First-principles data

With r2SCAN on HSE06 geometries, we obtain for the H–P complex (H_i–P_Si) in β-silicon nitride (charge -1, spin 1/2, about C1 symmetry, nucleus: N with 3 Si at 1.72 to 1.74 Å, 3.0 Å from the atom with the most spin) (remark: this charge is never the stable one; in a test radical the isotropic part was over 25% off the all-electron value) an a_iso(¹⁴N) of 5.86 MHz and a nitrogen-14 anisotropic hyperfine parameter (A∥ − a)/2 of 2.08 MHz.